crystal & space group & method & result \\
\hline
Ir$_2$Te$_4$Zn & Fd-3m, no. 227 & r2SCAN+rVV10 & distance between the nearest iridium and tellurium atoms 2.66 Å; distance between the nearest zinc and tellurium atoms 2.68 Å \\
Rb3MnGe2Br9 & P-3m1 & r2SCAN+U+rVV10 & distance between the nearest manganese and bromine atoms 2.66 Å; distance between the nearest germanium and bromine atoms 2.72 Å; distance between the nearest rubidium and bromine atoms 3.79 Å \\
C$_7$H$_5$CdN$_3$S$_2$ & P2$_1$/c, no. 14 & r2SCAN+rVV10 & distance between the nearest carbon and hydrogen atoms 1.08 Å; distance between the nearest carbon and nitrogen atoms 1.17 Å; distance between the nearest carbon and sulfur atoms 1.63 Å; distance between the nearest cadmium and nitrogen atoms 2.27 Å \\
CeIrSi & P2$_1$3, no. 198 & DFT-r2SCAN & distance between the nearest iridium and silicon atoms 2.33 Å; distance between the nearest cerium and iridium atoms 3.07 Å \\
Ac$_2$K$_3$O$_6$Tl & C2/m, no. 12 & DFT-r2SCAN & distance between the nearest thallium and oxygen atoms 2.39 Å; distance between the nearest actinium and oxygen atoms 2.53 Å; distance between the nearest potassium and oxygen atoms 2.75 Å \\
IrSr$_4$ & I4$_1$/amd, no. 141 & DFT-r2SCAN & distance between the nearest strontium and iridium atoms 2.95 Å \\
Cu$_2$SiTe$_4$ & P-42m, no. 111 & r2SCAN+rVV10 & distance between the nearest copper and tellurium atoms 2.52 Å; distance between the nearest silicon and tellurium atoms 2.53 Å \\
RhTi$_3$ & Pm-3n, no. 223 & DFT-r2SCAN & shortest Ti–Ti bond length 2.50 Å; distance between the nearest titanium and rhodium atoms 2.80 Å \\